| formula | case | theory | remark | isotropic ⁶⁹Ga hyperfine coupling a [MHz] | axial ⁶⁹Ga hyperfine coupling b (A∥ = a + 2b) [MHz] |
|---|---|---|---|---|---|
| gallium mononitride | pair made of manganese on the gallium site and arsenic on the nitrogen site, charge +2, spin 1, about C3v symmetry, nucleus: Ga with 4 N at 1.93 to 2.03 Å, 3.26 Å from the atom with the most spin, mean of 6 alike | HSE06 | the isotropic part lacks core polarization | 29.5 | 0.99 |